DFT results

According to transition-state theory on r2SCAN+rVV10, the reaction O-H* + O-MoO2Cl* → (O)2MoO2* + HCl (later ligand exchange; following O-H* + MoO2Cl2 → O-MoO2Cl* + HCl; the grafted Mo is bonded to one O of the surface) on OH/H-terminated Si(100)-(2×1), one of each per dimer, with all OH groups on the same side of the dimer row (cell cross-section 1.18 nm² parallel to the surface) (remark: this method missed its lab check on barriers) has a log10[k(100 °C)/s⁻¹] of 2.3, a log10[k(200 °C)/s⁻¹] of 4.3, a log10[k(300 °C)/s⁻¹] of 5.6 and a log10[k(400 °C)/s⁻¹] of 6.5.